r2SCAN+U predicts that NaUO(PO4) (C2/c) has a principal EFG component V_zz at the Na site of -2.12 ×10²¹ V/m², a Na quadrupolar asymmetry parameter η_Q of 0.45, a Na NQCC (absolute value) of 5.33 MHz, a highest ν_NQR(Na) of 2.76 MHz, a principal EFG component V_zz at the P site of -0.48 ×10²¹ V/m² and a P quadrupolar asymmetry parameter η_Q of 0.33. r2SCAN+rVV10 predicts that WO(P₂O₇) (C2/m) has an average electron effective mass of 1.30 mₑ. r2SCAN meta-GGA gives MgNi₇B₃ (magnesium nickel boride) (I4₁/amd) an elastic stiffness constant C11 of 337 GPa, an elastic stiffness constant C12 of 158 GPa, an elastic stiffness constant C13 of 159 GPa, an elastic stiffness constant C33 of 358 GPa, an elastic stiffness constant C44 of 80.9 GPa and an elastic stiffness constant C66 of 85.9 GPa. r2SCAN meta-GGA gives Sc₄Pt₂AuZn intermetallic (R3̄m) a first-neighbor distance r(Sc–Pt) of 2.75 Å, a first-neighbor distance r(Sc–Au) of 2.87 Å and a first-neighbor distance r(Sc–Zn) of 2.87 Å. r2SCAN+rVV10 gives TlAg₂GaTe₄ (thallium silver gallium telluride) (I4̄) a formation energy per atom of -0.2 eV atom⁻¹. r2SCAN meta-GGA predicts that Ba₂CrO₅ (barium chromium oxide) (C2/m) has a m_h* (∥ b) of 1.5 mₑ and an effective mass of holes at 9° to the c-axis of 8.8 mₑ. r2SCAN meta-GGA gives La₃Mg₂Pd₂Si₄ (lanthanum magnesium palladium silicide) (Immm) a number of electrons in occupied 3p states per Si atom of 3.3 and a centre of gravity of the occupied Si 3p states with respect to the Fermi energy of -2.37 eV. r2SCAN meta-GGA gives La₃BC₃ (Cmcm) a shear modulus μ of 36.8 GPa, an E of 97.7 GPa, a Poisson's ratio (μ) of 0.33, a ρ of 5.96 g/cm3, an incompressibility K of 94.2 GPa and a universal elastic anisotropy index of 0.55.